DFT results

aqueous-phase Si–O bond scission in the SiO₂ cluster model Si(OSiH₃)F₂-OSiH₃ by HF in the presence of HCl, 3 further explicit waters, etchant at 1 mol/L, its parts already together, associative path by r²SCAN-D4/SMD//B3LYP-D4 (remark: this method missed its lab check) → free energy of the pre-reaction complex with respect to the isolated reactants at 25 °C 23.4 kJ mol⁻¹, Gibbs free energy of the first transition state (Si-F bond formation and H transfer) relative to the separated reactants at 25 °C 44.1 kJ mol⁻¹, Gibbs free energy of the first intermediate (adduct) relative to the separated reactants at 25 °C 36.5 kJ mol⁻¹, TS2 free energy referenced to the free reactants (H-transfer step, T = 25 °C) 41.8 kJ mol⁻¹, ΔG of the second intermediate vs. separated reactants (adduct, 25 °C) 40.7 kJ mol⁻¹, free energy at 25 °C of the third activated complex (cleavage of the Si-O bond) with the separated reactants taken as zero 47.9 kJ mol⁻¹
HF-mediated Ti–O bond scission in the TiO₂ model cluster Ti(OH)₂F-OTi(OH)₃ in water, 3 further explicit waters, etchant at 1 mol/L, a path on which the metal first binds the new group by r²SCAN-D4/SMD//B3LYP-D4 (remark: this method missed its lab check; includes the metal's uptake of water; the metal may hold too few waters; forms with a further bridge, which can be much lower, were left out) → free energy of the pre-reaction complex with respect to the isolated reactants at 25 °C -10.1 kJ mol⁻¹, Gibbs free energy of the first transition state (Ti-F bond formation and H transfer) relative to the separated reactants at 25 °C 6.5 kJ mol⁻¹, free-energy difference at 25 °C (first intermediate, with the bond intact and a non-water entering group attached to the metal, minus separated reactants) -40.9 kJ mol⁻¹, TS2 free energy referenced to the free reactants (H-transfer step, T = 25 °C) -10.8 kJ mol⁻¹, Gibbs free energy of the second intermediate (bond intact, new non-water ligand on the metal) relative to the separated reactants at 25 °C -14.0 kJ mol⁻¹, free energy at 25 °C of the third activated complex (cleavage of the Ti-O bond) with the separated reactants taken as zero 7.8 kJ mol⁻¹
aqueous-phase scission of the silicon–oxygen bond in Si(OH)₂F-OSiH₃ (a molecular model for SiO₂) by H₂O₂ (whose oxygen–oxygen bond stays intact), 3 further explicit waters, etchant at 1 mol/L, associative path by ωB97M-V/C-PCM//B3LYP-D4 (remark: this method missed its lab check) → free energy of the pre-reaction complex with respect to the isolated reactants at 25 °C 17.4 kJ mol⁻¹, Gibbs free energy of the first intermediate (adduct) relative to the separated reactants at 25 °C 63.0 kJ mol⁻¹, TS2 free energy referenced to the free reactants (H-transfer step, T = 25 °C) 80.2 kJ mol⁻¹, ΔG of the second intermediate vs. separated reactants (adduct, 25 °C) 72.8 kJ mol⁻¹, free energy at 25 °C of the third activated complex (cleavage of the Si-O bond) with the separated reactants taken as zero 73.4 kJ mol⁻¹, Gibbs free energy of the product complex relative to the separated reactants at 25 °C 48.5 kJ mol⁻¹
Ge-Ge bond cleavage by F⁻ in the germanium cluster model Ge(GeH₃)F₂-GeH₃ in water, 3 further explicit waters, etchant at 1 mol/L, associative path by LC-ωPBE-D3(BJ)/SMD//B3LYP-D4 (remark: this method missed its lab check) → free energy of the pre-reaction complex with respect to the isolated reactants at 25 °C 34.6 kJ mol⁻¹, Gibbs free energy of the first intermediate (adduct) relative to the separated reactants at 25 °C 20.9 kJ mol⁻¹, ΔG‡(TS2) with respect to the separated reactants for Ge–O bond formation at 25 °C 79.5 kJ mol⁻¹, ΔG of the second intermediate vs. separated reactants (adduct, 25 °C) 75.1 kJ mol⁻¹, Gibbs energy of the third transition state relative to the separated reactants (Ge-Ge breaks, 25 °C) 148.3 kJ/mol, G_rel of intermediate 3 (bond cleaved, new substituent on the central atom, 25 °C, zero at isolated reactants) 134.6 kJ mol⁻¹
Ge-O bond breaking by HF(aq) plus H₃O⁺(aq) in GeO₂ modeled as a GeCl₃-OGeH₃ cluster, 3 further explicit waters, etchant at 1 mol/L, its parts already together, associative path by PBE0-D3(BJ)/SMD//B3LYP-D4 (remark: this method missed its lab check) → free energy of the pre-reaction complex with respect to the isolated reactants at 25 °C 33.6 kJ mol⁻¹, Gibbs free energy of the first transition state (Ge-F bond formation and H transfer) relative to the separated reactants at 25 °C 53.3 kJ mol⁻¹, Gibbs free energy of the first intermediate (adduct) relative to the separated reactants at 25 °C 40.3 kJ mol⁻¹, ΔG of the second intermediate vs. separated reactants (adduct, 25 °C) 37.5 kJ mol⁻¹, ΔG‡ of TS3 for Ge–O formation with H transfer at 25 °C, measured from the separated reactants 49.2 kJ mol⁻¹, Int3 adduct free energy vs. free reactants (25 °C) 45.0 kJ mol⁻¹
cleavage of the Si-O bond in the hydrogen silsesquioxane model cluster SiH₃-OSiH₃ by aqueous OH⁻, 3 further explicit waters, etchant at 1 mol/L, associative path by PBE0-D3(BJ)/SMD//B3LYP-D4 (remark: this method missed its lab check) → free energy of the pre-reaction complex with respect to the isolated reactants at 25 °C 37.1 kJ mol⁻¹, Gibbs free energy of the intermediate (adduct) relative to the separated reactants at 25 °C 8.5 kJ mol⁻¹, G(TS2) − G(separated reactants) for the Si–O bond-breaking step at 25 °C 24.2 kJ mol⁻¹, Gibbs free energy of the product complex relative to the separated reactants at 25 °C -8.5 kJ mol⁻¹
Si–O bond scission in aqueous Si(OSiH₃)₂F-OSiH₃, a molecular model of SiO₂, by H2O with the aid of H₃PO₄, 3 further explicit waters, etchant at 1 mol/L, associative path by r²SCAN-D4/SMD//B3LYP-D4 (remark: this method missed its lab check) → free energy of the pre-reaction complex with respect to the isolated reactants at 25 °C 29.7 kJ mol⁻¹, Gibbs free energy of the first transition state (Si-O bond formation) relative to the separated reactants at 25 °C 59.4 kJ mol⁻¹, Gibbs free energy of the first intermediate (adduct) relative to the separated reactants at 25 °C 44.2 kJ mol⁻¹, ΔG of the second intermediate vs. separated reactants (adduct, 25 °C) 53.6 kJ mol⁻¹, Int3 adduct free energy vs. free reactants (25 °C) 57.1 kJ mol⁻¹, Gibbs free energy of the product complex relative to the separated reactants at 25 °C 37.7 kJ mol⁻¹
the aqueous cleavage of the V-O bond of VO(OH)2-OVO(OH)2 (a cluster model of V2O5) by H2O2 (keeping its O-O bond), 3 further explicit waters, etchant at 1 mol/L, a path on which the metal first binds the new group by ωB97M-V/C-PCM//B3LYP-D4 (remark: this method missed its lab check; includes the metal's uptake of water; the metal may hold too few waters; forms with a further bridge, which can be much lower, were left out) → free energy of the pre-reaction complex with respect to the isolated reactants at 25 °C 40.4 kJ mol⁻¹, Gibbs free energy of the first transition state (V-O bond formation) relative to the separated reactants at 25 °C 58.8 kJ mol⁻¹, free-energy difference at 25 °C (first intermediate, with the bond intact and a non-water entering group attached to the metal, minus separated reactants) 52.4 kJ mol⁻¹, Gibbs free energy of the second intermediate (bond intact, new non-water ligand on the metal) relative to the separated reactants at 25 °C 34.0 kJ mol⁻¹, ΔG‡ of TS3 for V–O formation with H transfer at 25 °C, measured from the separated reactants 44.6 kJ mol⁻¹, Gibbs free energy at 25 °C of the 3rd intermediate (bond uncleaved, newly coordinated non-aqua ligand on the metal) minus that of the isolated reactants 4.6 kJ mol⁻¹
H₃PO₄-facilitated reaction of water with SiH₂(SiH₃)-SiH₃ (a silicon cluster model) that breaks the Si–Si bond in aqueous solution, 3 further explicit waters, etchant at 1 mol/L, direct path with no adduct by r²SCAN-D4/SMD//B3LYP-D4 (remark: this method missed its lab check) → free energy of the pre-reaction complex with respect to the isolated reactants at 25 °C 27.1 kJ mol⁻¹, transition-state free energy relative to infinitely separated reactants at 25 °C (Si–O bond forms as Si–Si bond breaks, with 3 H transfers) 139.7 kJ mol⁻¹, Gibbs free energy of the product complex relative to the separated reactants at 25 °C -23.0 kJ mol⁻¹
HF-mediated Ge–Si bond scission in the SiGe model cluster GeH(GeH₃)₂-SiH₃ in water, 3 further explicit waters, etchant at 1 mol/L, direct path with no adduct by ωB97M-V/SMD//B3LYP-D4 (remark: this method missed its lab check) → free energy of the pre-reaction complex with respect to the isolated reactants at 25 °C 27.7 kJ mol⁻¹, ΔGTS vs. isolated reactants (Ge–F formation + Ge–Si scission + H transfer, T = 25 °C) 198.5 kJ mol⁻¹, Gibbs free energy of the product complex relative to the separated reactants at 25 °C 19.2 kJ mol⁻¹
the aqueous cleavage of the B-F bond of [B(OH)3-F]⁻ by water (helped by HF), 3 further explicit waters, etchant at 1 mol/L, dissociative path by r²SCAN-D4/SMD//B3LYP-D4 (remark: this method missed its lab check) → free energy of the pre-reaction complex with respect to the isolated reactants at 25 °C -3.2 kJ mol⁻¹, Gibbs energy of the first transition state relative to the separated reactants (B-F breaks and H transfer, 25 °C) 21.4 kJ/mol, Gibbs energy of the first intermediate relative to the separated reactants (with the bond broken and nothing in its place, 25 °C) -12.6 kJ/mol, ΔG(TS2, 2 H transfers) vs. separated reactants at 25 °C 5.6 kJ mol⁻¹, Gibbs free energy of the second intermediate (bond cleaved, nothing in its place) relative to the separated reactants at 25 °C -14.5 kJ mol⁻¹, Gibbs energy of the third activated complex (B-O bond forming) minus the summed Gibbs energies of the individual reactants at 25 °C 21.7 kJ mol⁻¹
the aqueous cleavage of the Si-N bond of Si(NH2)3-NHSiH3 (a cluster model of silicon nitride) by H2F3⁻, 3 further explicit waters, etchant at 1 mol/L, associative path by r²SCAN-D4/SMD//B3LYP-D4 (remark: this method missed its lab check) → free energy of the pre-reaction complex with respect to the isolated reactants at 25 °C -12.4 kJ mol⁻¹, Gibbs free energy of the first transition state (Si-F bond formation) relative to the separated reactants at 25 °C 12.1 kJ mol⁻¹, Gibbs free energy of the first intermediate (adduct) relative to the separated reactants at 25 °C -50.9 kJ mol⁻¹, ΔG(TS2, 2 H transfers) vs. separated reactants at 25 °C -24.2 kJ mol⁻¹, ΔG of the second intermediate vs. separated reactants (adduct, 25 °C) -41.1 kJ mol⁻¹, free energy at 25 °C of the third activated complex (cleavage of the Si-N bond) with the separated reactants taken as zero -16.3 kJ mol⁻¹
Si(SiH₃)F₂-SiH₃ + HO₂⁻ reaction in water (Si–Si bond oxidation, silicon cluster model), 3 further explicit waters, etchant at 1 mol/L, multistep oxidation by ωB97M-V/C-PCM//B3LYP-D4 (remark: this method missed its lab check) → free energy of the pre-reaction complex with respect to the isolated reactants at 25 °C 13.9 kJ mol⁻¹, Gibbs free energy of the first intermediate (adduct) relative to the separated reactants at 25 °C 1.7 kJ mol⁻¹, Gibbs energy of the second transition state relative to the separated reactants (Si-O forms and Si-O breaks, 25 °C) 2.3 kJ/mol, Gibbs energy of the second intermediate relative to the separated reactants (with the bond whole, 25 °C) -5.8 kJ/mol, Gibbs energy of the third transition state relative to the separated reactants (Si-O forms and Si-O breaks, 25 °C) 9.4 kJ/mol, Int3 adduct free energy vs. free reactants (25 °C) -57.1 kJ mol⁻¹
the aqueous cleavage of the Zn-O bond of Zn(OH)(H2O)2-OSn(OH)3 (a cluster model of an oxide of In, Ga, Zn or Sn, such as IGZO or ITO) by HF, 3 further explicit waters, etchant at 1 mol/L, a path on which the metal first binds the new group by ωB97M-V/C-PCM//B3LYP-D4 (remark: this method missed its lab check; includes the metal's uptake of water; the metal may hold too few waters; forms with a further bridge, which can be much lower, were left out) → free energy of the pre-reaction complex with respect to the isolated reactants at 25 °C -100.7 kJ mol⁻¹, Gibbs free energy of the first transition state (Zn-F bond formation) relative to the separated reactants at 25 °C -88.1 kJ mol⁻¹, ΔG(separated reactants → intermediate) at 25 °C, with the bond still intact and a new ligand other than water on the metal -120.2 kJ mol⁻¹, G(TS2) − G(separated reactants) for the Zn–O bond-breaking step at 25 °C -70.3 kJ mol⁻¹, Gibbs free energy of the product complex relative to the separated reactants at 25 °C -89.0 kJ mol⁻¹
aqueous oxidation of the Si-Si bond of SiH2(OH)-SiH2CH3 (a cluster model of carbon-doped silicon) by HO2⁻, 3 further explicit waters, etchant at 1 mol/L, multistep oxidation by r²SCAN-D4/SMD//B3LYP-D4 (remark: this method missed its lab check) → free energy of the pre-reaction complex with respect to the isolated reactants at 25 °C -13.8 kJ mol⁻¹, Gibbs free energy of the first transition state (Si-O bond formation) relative to the separated reactants at 25 °C 21.0 kJ mol⁻¹, Gibbs free energy of the intermediate (adduct) relative to the separated reactants at 25 °C 4.0 kJ mol⁻¹, free energy of the second transition state (Si–O bond forming, Si–Si and O–O bonds breaking, hydrogen transfer) with respect to the isolated reactants at 25 °C -4.6 kJ mol⁻¹, Gibbs free energy of the product complex relative to the separated reactants at 25 °C -550.6 kJ mol⁻¹
Si–O hydrolysis (cluster: Si(OSiH₃)(OH)₂-OSiH₃, model for: SiO₂, reagent and solvent: water), 3 further explicit waters, in pure water, associative path by ωB97M-V/SMD//B3LYP-D4 (remark: this method missed its lab check) → free energy of the pre-reaction complex with respect to the isolated reactants at 25 °C 11.8 kJ mol⁻¹, Gibbs free energy of the first intermediate (adduct) relative to the separated reactants at 25 °C 52.4 kJ mol⁻¹, ΔG of the second intermediate vs. separated reactants (adduct, 25 °C) 90.3 kJ mol⁻¹, Int3 adduct free energy vs. free reactants (25 °C) 78.9 kJ mol⁻¹, Gibbs free energy of the product complex relative to the separated reactants at 25 °C 25.9 kJ mol⁻¹